DFT results

Pd2CrO6 (P-1) was studied in r²SCAN+rVV10, where its on-site magnetic moment m_Cr equals 1.78 μ_B. K5Np3O12 (P-62m) was studied in r2SCAN, where its on-site magnetic moment m_Np equals 0.60 μ_B. Within r2SCAN, V2FeGa (F-43m) is found to have an on-site magnetic moment m_Fe of 2.00 μ_B. Within r²SCAN+U, PbNiMo2O8 (P-3m1) is found to have an on-site magnetic moment m_Ni of 1.72 μ_B.